DFT results

| formula | symmetry | system | method | remark | result |
|---|---|---|---|---|---|
| HfZrO4 | P-1 | Er-on-Zr substitution (Er_Zr), ordered alloy | DFT-r2SCAN | this charge state isn't settled | QTAIM charge of the Er atom with the defect in the +3 charge state 2.21 e |
| c-BN | - | Er on B's site | DFT-r2SCAN | - | QTAIM charge of the Er atom with the defect in the 0 charge state 1.79 e |
| BiSbTe3 | P2/m | Er-on-Bi substitution (Er_Bi), ordered alloy | r2SCAN+rVV10 | - | QTAIM charge of the Er atom with the defect in the 0 charge state 1.75 e |
| cubic BP | - | Er on B's site | DFT-r2SCAN | - | QTAIM charge of the Er atom with the defect in the +1 charge state 1.56 e; QTAIM charge of the Er atom with the defect in the 0 charge state 1.56 e |